Calculated properties

Sn2GeC in Pm, monoclinic was studied in PBE, where its C-site bond length averaged over the 4 nearest neighbours equals 2.105 Å.